Hg2SSe in Cm, No. 8, ε_biax = +1.6% in the (010) plane by DFT (LDA) => volume 27 Å³/atom
LaO8Ta2Y in C2, No. 5 by DFT (r2SCAN) => formation energy -3.5 eV/atom
InGaNSb in R3m by DFT-PBE (remark: doubtful) => mean Fermi velocity 4.098 10⁵ m/s
W2O3S3 in Cmm2, at 1 GPa by rev-vdW-DF2 => lattice constant a 7.297 Å, lattice constant b 9.204 Å, lattice constant c 4.993 Å, density 5.070 g/cm³, mean distance to the nearest neighbour 1.992 Å, shortest distance from O to its first shell of neighbours 1.726 Å